We ran HSE06-D3(BJ)//r2SCAN+rVV10 on bis(ethylcyclopentadienyl)ruthenium adsorbed on bare amorphous HfO2 (1.19 nm² cell) (remark: not checked against measurements; crowded by its periodic images; one patch of a glass that a learned potential made) and found that its molecular ΔE_ads (negative for binding) is -1.67 eV.